DFT (PBEsol) run on perovskite SrTiO3 with 1 substitutional Mg_Ti and 1 V_O in 8 formula units, most stable arrangement identified, P1 cell fully relaxed at 0 GPa (remark: not checked against measurements) finished: lowest zone-centre optical mode frequency (39-atom cell, LO–TO splitting neglected) = 30 1/cm, highest zone-centre optical phonon frequency in the 39-atom cell without LO-TO splitting = 884 1/cm
scalar-relativistic r2SCAN run on an isolated pair of neutral Se and Au atoms, lowest electronic state found finished: gap from the lowest to the next electron configuration found with the atoms 0.35 Å apart = 0.76 eV, gap from the lowest to the next electron configuration found with the atoms 0.4 Å apart = 0.51 eV, gap from the lowest to the next electron configuration found with the atoms 1 Å apart = 0.22 eV
ωB97M-V//r2SCAN+rVV10 run on a-HfO2 slab with 6.7 surface OH per nm², reaction O-H* + Ru(EtCp)2 → O-Ru(EtCp)* + EtCpH (Ru(EtCp)2 = bis(ethylcyclopentadienyl)ruthenium) at a full inhibitor layer of ethanol (bound by EtOH + OH* → C2H5O* + H2O; 5.9 per nm²), less one molecule per cell,, simulation cell cross-section 1.19 nm² (remark: not checked against measurements; one patch of a glass that a learned potential made) finished: E(adsorbed products) − E(separated reactants) = 1.81 eV, E(separated products) − E(separated reactants) = 2.67 eV
LAK on r2SCAN geometries run on amorphous Ga2O3, O atom (bonded to 3 Ga at 1.87 to 1.94 Å), defect-free, quenched sample 3 (remark: such values missed their lab check; a learned potential made the glass) finished: ¹⁷O quadrupole coupling C_Q (eQV_zz/h) = 6.34 MHz
r2SCAN+rVV10 run on SiCl4 adsorbed on bare bixbyite-structured Y2O3(111), undissociated, 0.52 molecules/nm² (remark: at best metastable, as a reacted form is lower in r2SCAN+rVV10) finished: deformation energy of the surface = 0.01 eV, distortion energy of the adsorbate, E_dist,ads = 0.01 eV, interaction term of the adsorption energy, with adsorbate and surface in their deformed geometries = -0.79 eV, E_ads,nl (nonlocal dispersion part of the adsorption energy) = -0.36 eV, change in zero-point energy upon adsorption = 0.02 eV, maximum harmonic frequency of the adsorbate = 623 1/cm
HSE06 on r2SCAN geometries run on a-GaZnO (Ga:Zn = 2:1), O atom (bonded to 1 Ga and 2 Zn at 1.83 to 1.95 Å), quenched structure 2, no defects (remark: such values missed their lab check; a learned potential made the glass) finished: ¹⁷O quadrupole coupling C_Q (eQV_zz/h) = 5.69 MHz
r2SCAN+rVV10 run on Ca-substituted Ruddlesden-Popper Sr3Ti2O7 (2 Ca on Sr sites per 2 f.u.), lowest arrangement found, stress-free, space group Cc (remark: not checked against measurements) finished: calculated band-gap energy = 2.43 eV
DD-RSH-CAM run on 2H-Se2W, H interstitial (H_i) (remark: not checked against measurements) finished: (+1/0) CTL above the VBM = 1.14 eV, (+1/0) CTL below the CBM = 0.37 eV
rev-vdW-DF2 run on substitutional Sb at a top-layer Si site of the Si-terminated NiSi2(111) surface (remark: this method missed its lab check on pure metals) finished: substitution energy E_sub with SbH3 gas minus 3/2 H2 as the Sb reservoir and solid Si as the Si reservoir = -1.84 eV, segregation energy relative to the equivalent site 4.6 Å below the surface (negative if this site is favored) = -2.13 eV
r2SCAN with HSE06 band edges run on GeSi3 (P-4m2), Cu on Ge's site, an ordered alloy, in the growth that favours it most, with chemical potentials relative to the elements of -0.1 eV for Cu and 0 eV for Ge (remark: the defect may not keep this charge in a larger cell; not checked against measurements) finished: defect formation energy at the valence band maximum (q = +1) = 2.77 eV, defect formation energy at the valence band maximum (q = -3) = 5.27 eV
DFT (PBEsol) run on Al3NiY (Pnma), structure optimized with r2SCAN, axes chosen so that c > a > b finished: average Fermi velocity = 4.83 ×10⁵ m/s
ωB97M-V without VV10//ωB97X-D3(BJ) run on gaseous SiMe2(vinyl), name: dimethyl(vinyl)silicon finished: μ = 0.62 D
harmonic transition-state theory on RPBE//rev-vdW-DF2 run on reaction Nb(N(CH3)2)* + H* → Nb* + HN(CH3)2* on Si-terminated NbSi2(10-12) finished: log₁₀(k1/s⁻¹), forward step, per site with θ = 1 for each adsorbed reactant, T = 200 °C = -8.1, log₁₀(k1/s⁻¹), forward step, per site with θ = 1 for each adsorbed reactant, T = 300 °C = -4.5, log₁₀(k1/s⁻¹), forward step, per site with θ = 1 for each adsorbed reactant, T = 400 °C = -1.9
r2SCAN+rVV10 run on rutile-phase TiO2 with 1 substitutional C on the Ti sublattice per 8-formula-unit supercell, stress-free, space group Cm, the ideal rutile cell's axes a ≤ b (remark: not checked against measurements; the cell is polar, so this may be a frozen ferroelectric's response; undoped rutile TiO2 comes out much too soft; includes local shifts around the defects) finished: ionic polarization calculated from formal charges = 33.8 μC cm⁻²
DFT (r2SCAN) run on Ir (Fm-3m), V on Ir's site at the intrinsic stacking fault on (111) (remark: not checked against measurements) finished: E_seg at the site nearest the fault plane, negative for binding = -0.291 eV
r2SCAN ΔSCF run on InGaZnO4 in the amorphous state, Ga atom (with a share of the trapped electrons; neighbours O at 1.89, 1.90 and 1.91 Å; nearest metal Zn at 2.46 Å; 2.65 Å from the defect) at interstitial H (charge -1; as a hydroxyl; nearest metals In at 2.6 Å, Zn at 2.6 Å, Ga at 2.7 Å, In at 2.7 Å and In at 2.7 Å) (remark: not checked against measurements; a learned potential made the glass; metals trap two of the electrons, and in HSE06 such forms are almost never as stable as charge +1; without the cell's charged background, about 0.2 eV higher per unit of positive charge) finished: XPS chemical shift ΔEb of the Ga 2p level relative to its mean in the defect-free film = -0.39 eV
DFT (r2SCAN) run on wurtzite ZnO (P63mc), F on O's site, charge +1, C3v symmetry finished: interatomic distance d_F–Zn from the defect F, averaged over 4 adjacent Zn atoms = 2.165 Å, net integrated spin magnetization = 0 μB
ωB97M-V//ωB97X-D3(BJ) run on gas-phase dissociative ionization e⁻ + HfF4(thf) → HfF3(thf) + F⁺ + 2 e⁻, thf: tetrahydrofuran (remark: not checked against measurements) finished: thermodynamic threshold (T = 0 K) = 24.47 eV
r2SCAN+rVV10 run on hydroxylated monoclinic ZrO2(-111), with 4.5 bridging OH per nm², MoO2Br2 adsorbed, 1.33 nm² cell (remark: includes a rearrangement of the surface; the adsorbed molecule has a nearly broken bond) finished: shortest Mo–O distance between the molecule and the surface (Mo in the molecule, O in the surface) = 1.99 Å, shortest Br–Zr distance between the molecule and the surface (Br in the molecule, Zr in the surface) = 2.91 Å, shortest O–Zr distance between the molecule and the surface (O in the molecule, Zr in the surface) = 2.49 Å, maximum Mo-Br bond elongation upon adsorption = 27 %, Q_Bader(adsorbate) = -0.33 e
ωB97M-V/SMD//B3LYP-D4 run on the aqueous cleavage of the Si-O bond of Si(OSiH3)2F-OSiH3 (a cluster model of SiO2) by NH3, 3 further explicit waters, etchant at 1 mol/L, an alternative to the lowest path found, associative path (remark: this method missed its lab check; the vibrations don't confirm a saddle) finished: Gibbs free energy barrier at 25 °C (largest rise from the reactants or any preceding minimum) = 79.2 kJ/mol
r2SCAN with HSE06 band edges run on zircon-type HfO4Si, substitutional Sn on the Si site (SnSi) (remark: such peaks were too low in GaN) finished: emission maximum assuming radiative hole capture by a center of charge -2 = 3.80 eV
rev-vdW-DF2 run on the reaction WOF4* + B* → WOF3* + BF* on W(110) finished: W-F bond length in the transition state (breaking bond) = 2.00 Å, F-B separation at the saddle point for the nascent bond = 1.96 Å, magnitude of the TS imaginary frequency with the slab atoms held fixed = 269 1/cm, net QTAIM charge on the adsorbate in the transition state = -2.16 e, ZPE difference between transition state and initial state = -0.04 eV
RPBE//rev-vdW-DF2 run on *CH3CHCH2 → *CH3CHCH + *H over Ru(0001) finished: activation barrier relative to the adsorbed reactant = 0.25 eV, ETS − E(gas-phase reactant) = -0.10 eV
r2SCAN with HSE06 band edges run on 3C-CSi (F-43m), substitutional Zn on the Si site (ZnSi), chemical potentials referenced to the elemental phases (remark: not checked against measurements) finished: defect formation enthalpy with the Fermi energy at midgap = 4.57 eV, equilibrium charge state for a mid-gap Fermi level = -1 e